WTc2Si (Fm-3m)
functional: DFT-r2SCAN
bulk modulus: 304 GPa

ordered Hf0.5Zr4.5In (P4/mmm)
functional: DFT-r2SCAN
bulk modulus: 98 GPa

AlGeO2 (R-3m)
functional: DFT-r2SCAN
bulk modulus: 163 GPa

MnFeAl12 (Amm2)
functional: DFT-r2SCAN
bulk modulus: 104 GPa